Computed values

DFT-HSE06 run on LiCl (lithium chloride) (P6₃/mmc), (101̄0) facet, 12.3 Å thick film finished: mean nearest-neighbor separation = 2.499 Å, slab thickness between the outermost nuclei = 11.16 Å, shortest interatomic distance = 2.445 Å
DFT-PBEsol run on ScZn₂ (P6̄2m), Mg on the Sc site, 1 of 9 replaced finished: N(E) within ~0.4 eV of E_F = 0.516 states/eV per atom
r²SCAN+D3(BJ) run on (010)-oriented ordered Mg₀.₅Zn₀.₅S surface (Pmc2₁), 20.3 Å thick film finished: electron affinity (EA) = 3.12 eV
DFT-HSE06 run on LaYCu₂Hf₄N₈ (Amm2) finished: crystallographic density D_x = 9.945 g/cc, mean nearest-neighbor separation = 2.097 Å, lattice constant a = 11.15 Å, length of lattice vector b = 3.268 Å, cell parameter along the c axis = 10.82 Å, mean La–neighbor distance (2 nearest neighbors) = 2.381 Å
DFT-HSE06 run on Ca2BiO4 (Fd-3m), neutral Bi vacancy, 56-atom cell finished: N(E) within ~0.4 eV of E_F = 0.177 states/eV per atom
DFT-r2SCAN run on Au₄Zn (R3̄m) finished: lattice constant a = 2.921 Å, cell parameter along the c axis = 34.31 Å, crystallographic density D_x = 16.77 g/cc, mean nearest-neighbor separation = 2.777 Å, shortest interatomic distance = 2.680 Å
PET-OMat-S (machine-learned potential) run on BaSr2Zn4 (Immm) finished: G_Hill = 10.26 GPa, Young's modulus E in the Hill approximation = 27.05 GPa, Poisson's ratio (Hill) = 0.319, longitudinal wave velocity of the polycrystalline aggregate = 2.958 km/s, shear sound speed (polycrystalline) = 1.526 km/s, Debye temperature from elastic wave velocities = 162.1 K
PET-OMat-S+D3(BJ) (machine-learned potential) run on AsSeCl (C2/m) finished: bulk modulus B = 23 GPa
HISS run on (100)-oriented FeIr₂Ni₈ surface (C2/m), 12.3 Å thick film (remark: doubtful: it includes the strain energy of another functional's geometry) finished: specific surface energy = 2.01 J m⁻²
r²SCAN+SOC run on WTiSi3C5 (P3m1), neutral Si vacancy (site 3 of 3), 40-atom cell finished: N(E) within ~0.4 eV of E_F = 0.262 states/eV per atom
DFT-r2SCAN run on NaO₄I (C2/c), Mg on the Na site, 1 of 4 replaced finished: ΔE_sub = -0.98 eV
DFT-HSE06 run on Nb5VNi2 (P-4m2) finished: N(E) within ~0.4 eV of E_F = 0.841 states/eV per atom, E_mix (ref. V₃Ni and Nb₃Ni, both Pm3̄n) = 30.20 meV atom⁻¹
MACE-MPA-0 (machine-learned potential) run on Mg4Rh2AuCu (R-3m), neutral Rh vacancy, 32-atom cell, from the pure elements finished: defect formation energy = 0.91 eV
HISS run on HfTiC2, (100) film, about 10 Å thick ({110} on the underlying cubic axes) finished: computed bandgap energy = 0.00 eV
r²SCAN+SOC run on (100)-oriented Ba₃In₂Ge₂ surface (Immm), 11.2 Å thick film finished: N(E) within ~0.2 eV of E_F = 0.980 states/eV per atom
HISS run on Co2FeSi (Fm-3m), Rh substituting for Si, 1 in 8 finished: spin polarisation of the electronic states near the Fermi level = 35.68 %, maximum site-projected spin moment = 3.385 μB
optB88-vdW run on Hf₂Zr₂TaS₁₀ (P3̄m1) finished: N(E) within ~0.4 eV of E_F = 0.220 states/eV per atom
DFT-PBEsol run on CoNi₄Al₃ (Cmmm) finished: N(E) within ~0.4 eV of E_F = 0.705 states/eV per atom
DFT-r2SCAN run on Co₃Se₄O₁₀Cl₂ (C2/m) finished: maximum site-projected spin moment = 2.638 μB
PBEsol+DMFT run on TiAl12 (Im-3), (001) surface, 3.8 Å film finished: maximum PM-phase persistent d-shell moment = 0.632 μB, max. instantaneous d moment = 1.764 μB, quasiparticle mass enhancement = 1.130
r²SCAN+SOC run on (100)-oriented HfAu₅ surface (C2/m), 4.4 Å thick film finished: work function φ = 4.80 eV
DFT (LDA) run on Hf₂TiS₂Se₄, free-standing 2D crystal finished: electron affinity (EA) = 5.59 eV
DFT (LDA) run on LaSc5Zn4 (P4/mmm), (101) surface, 13.1 Å film (remark: doubtful: it includes the strain energy of another functional's geometry) finished: specific surface energy = 1.54 J m⁻²
PET-MAD-S 1.6 (machine-learned potential) run on ZnIr2Sn2 (P-3m1), (0001) surface, 11.0 Å film finished: specific surface energy = 0.87 J m⁻²